{"compound": "ordered Mg₀.₅Zn₀.₅Ag₃", "space_group": "P6̄m2", "method": "r2SCAN", "Ag 4d projected DOS at the Fermi level (states/eV per Ag atom)": 0.031, "Zn 3d projected DOS at the Fermi level (states/eV per Zn atom)": 0.004}
{"compound": "HoCo4B4", "space_group": "P42/nmc", "method": "r2SCAN", "Ho 5d projected DOS at the Fermi level (states/eV per Ho atom)": 0.27, "Co 3d projected DOS at the Fermi level (states/eV per Co atom)": 0.52, "B 2p projected DOS at the Fermi level (states/eV per B atom)": 0.16}
{"compound": "G-phase Ti₆Ni₇Al₁₆", "method": "r2SCAN", "Ti 3d projected DOS at the Fermi level (states/eV per Ti atom)": 0.76, "Ni 3d projected DOS at the Fermi level (states/eV per Ni atom)": 0.21, "Al 3p projected DOS at the Fermi level (states/eV per Al atom)": 0.19}
{"compound": "CrPo₂", "space_group": "Pnnm", "method": "r2SCAN+rVV10", "Cr 3d projected DOS at the Fermi level (states/eV per Cr atom)": 0.55, "Po 6p projected DOS at the Fermi level (states/eV per Po atom)": 0.49}